{"formula": "Si vacancy on the Mo/Si-terminated (110) surface of C11b MoSi2", "case": "without surface reconstruction", "xc": "PBEsol", "remark": "not checked against measurements; this ideal face wouldn't be stable in equilibrium; may not be converged with the cell's size", "effective formation energy (against the bulk, stoichiometric crystal at 300 °C) [eV]": 1.31}